DFT results

We ran ωB97X-D3(BJ) on the gas-phase formation of Ta(CH3)3I2 and Al(CH3)2I from Ta(CH3)2I3 and Al(CH3)3 via ligand exchange and found that its internuclear separation of the reacting Ta–I bond in the first reactant is 2.66 angstrom, its first-reactant Mayer bond order for the Ta–I bond that undergoes reaction is 1.18, its Hirshfeld charge of Ta in the first reactant is 0.52 e, its d(Al–C) of the reacting bond in the second reactant is 1.96 angstrom, its BO_Mayer(Al–C) of the reacting bond in reactant 2 is 1.05 and its Hirshfeld atomic charge q(Al) in the second reactant is 0.59 e.
We ran ωB97X-D3(BJ) on the gas-phase protolysis Ta(CH3)2Cl2I + HI → Ta(CH3)Cl2I2 + CH4 and found that its r(Ta–I) for the bond formed in the first product is 2.62 angstrom, its MBO(Ta–I) for the new bond in the first product is 1.22, its Hirshfeld stockholder charge on the first product's tantalum atom is 0.51 e, its newly formed H–C bond distance in product 2 is 1.10 angstrom and its Mayer bond order of the new H-C bond in the second product is 1.00.